DFT results

## LiPN2 in I-42d, (110) surface, 6.4 Å film
PBE results
electron affinity: 2.95 eV